r²SCAN predicts that a Ca₂MnIr₃(10-11) slab [R-3m, no. 166] (terminated by half a plane of Ir over Ca) has a tensile surface stress τ averaged over in-plane directions of 1.9 N/m.
r²SCAN gives the (110) surface of chalcopyrite CuGaSe2 [I-42d] (ending in CuGaSe2 over CuGaSe2) a tensile surface stress τ averaged over in-plane directions of 0.6 N/m.
r²SCAN gives a Ca₃HfZr₂N₆(100) slab [C2/m, no. 12] (terminated by N over CaZr, N, N and CaHf) a tensile surface stress τ averaged over in-plane directions of 2.2 N/m.
r²SCAN gives a HfNbO₄(110) slab [I4₁md, no. 109] (terminated by 2 O over HfNb) a tensile surface stress τ averaged over in-plane directions of 1.1 N/m.
r²SCAN gives a Pr₂TiO₅(210) slab [Pnma, no. 62] (terminated by 3 O over 2 O) (remark: 4f levels left out) a tensile surface stress τ averaged over in-plane directions of 1.8 N/m.
r²SCAN gives the (010) surface of Y2CoB10 [Pbam] (ending in B over B and Y) a tensile surface stress τ averaged over in-plane directions of 1.5 N/m.
r²SCAN predicts that a Nb₅MoSn₂(001) slab [P-4m2, no. 115] (terminated by half a plane of Nb over Nb₂Sn) has a tensile surface stress τ averaged over in-plane directions of 1.8 N/m.
r²SCAN predicts that a Sc₄S₃(110) slab [Cmmm, no. 65] (terminated by half a plane of S over 2 Sc) has a tensile surface stress τ averaged over in-plane directions of 1.2 N/m.
r²SCAN+rVV10 predicts that the (010) surface of GeBr2F10 [P21/c] (ending in F over F and Br) has a tensile surface stress τ averaged over in-plane directions of 0.3 N/m.
r²SCAN predicts that a Ca₈Ga₂Al(010) slab [C2/m, no. 12] (terminated by Ca₈Ga₂Al over Ca₈Ga₂Al) has a tensile surface stress τ averaged over in-plane directions of 0.4 N/m.
r²SCAN predicts that a Mg₄Rh₃Cu(100) slab [I4/mmm, no. 139] (terminated by Mg₄Rh₃Cu over Mg₄Rh₃Cu) has a tensile surface stress τ averaged over in-plane directions of 1.3 N/m.
r²SCAN gives a NaTl-type NaIn(111) slab (terminated by Na over In) a tensile surface stress τ averaged over in-plane directions of 1.4 N/m.
r²SCAN gives the (010) surface of Ru5Si3 [Pbam] (ending in half a plane of RuSi over Ru) a tensile surface stress τ averaged over in-plane directions of 3.8 N/m.
r²SCAN gives a NbRhP(100) slab [Pnma, no. 62] (terminated by Nb over Rh) a tensile surface stress τ averaged over in-plane directions of -1.4 N/m.
r²SCAN gives a Chevrel-phase TlMo₆S₈(01-12) slab (terminated by half a plane of S over Mo) a tensile surface stress τ averaged over in-plane directions of 0.3 N/m.
r²SCAN predicts that a V₄O₇(001) slab [P-1, no. 2] (terminated by O over V) has a tensile surface stress τ averaged over in-plane directions of -2.2 N/m.
r²SCAN gives a Ba₂TmCu₃O₆(102) slab [P4/mmm, no. 123] (terminated by half a plane of Tm over O) (remark: 4f levels left out) a tensile surface stress τ averaged over in-plane directions of 0.2 N/m.
r²SCAN+rVV10 predicts that a SiTe₃(010) slab [Pnma, no. 62] (terminated by Te over SiTe) has a tensile surface stress τ averaged over in-plane directions of 0.6 N/m.
r²SCAN predicts that a Li₂TaO₃(101) slab [Immm, no. 71] (terminated by half a plane of TaO over LiO) has a tensile surface stress τ averaged over in-plane directions of 0.6 N/m.
r²SCAN+rVV10 predicts that the (31-2) surface of Sc4AsTe4 [C2/m] (ending in Sc over Sc2AsTe4) has a tensile surface stress τ averaged over in-plane directions of 1.1 N/m.
r²SCAN gives the (110) surface of Ca3Ir4Ge4 [I-43m] (ending in half a plane of Ca over Ge) a tensile surface stress τ averaged over in-plane directions of 1.0 N/m.
r²SCAN predicts that a PrMn₂Si₂(001) slab [I4/mmm, no. 139] (terminated by half a plane of Pr over Si) has a tensile surface stress τ averaged over in-plane directions of 1.2 N/m.
r²SCAN+rVV10 predicts that a LaYbSe₃(011) slab [Cmcm, no. 63] (terminated by Se over Se, Se and La₂Yb₂) has a tensile surface stress τ averaged over in-plane directions of 0.9 N/m.
r²SCAN predicts that a Chevrel-type CdMo₆S₈(11-20) slab (terminated by S over S) has a tensile surface stress τ averaged over in-plane directions of 0.4 N/m.
r²SCAN predicts that a SrPt₂Al₂(001) slab [I4/mmm, no. 139] (terminated by half a plane of Sr over Pt) has a tensile surface stress τ averaged over in-plane directions of 0.9 N/m.
r²SCAN gives a TiCo₂B₄(101) slab [Immm, no. 71] (terminated by half a plane of Ti over B) a tensile surface stress τ averaged over in-plane directions of 0.7 N/m.
r²SCAN gives a Ca₂Ti₃O₈(100) slab [C2/m, no. 12] (terminated by Ca over 4 O) a tensile surface stress τ averaged over in-plane directions of -1.1 N/m.
r²SCAN+rVV10 gives a Ba₄P₂O(112) slab [I4/mmm, no. 139] (terminated by half a plane of Ba over Ba) a tensile surface stress τ averaged over in-plane directions of 0.4 N/m.
r²SCAN gives the (10-14) surface of SrGaGe [P63/mmc] (ending in GaGe over GaGe and 4 Sr) a tensile surface stress τ averaged over in-plane directions of 1.0 N/m.
r²SCAN+rVV10 predicts that a La₃AlO(111) slab [Pm-3m, no. 221] (terminated by half a plane of O over La₃Al) has a tensile surface stress τ averaged over in-plane directions of 0.6 N/m.
r²SCAN gives the (11-20) surface of AgInS2 [R-3m] (ending in AgInS2 over AgInS2) a tensile surface stress τ averaged over in-plane directions of -0.7 N/m.
r²SCAN gives a B2 YbAg(111) slab (terminated by half a plane of Ag over Yb) a tensile surface stress τ averaged over in-plane directions of 0.9 N/m.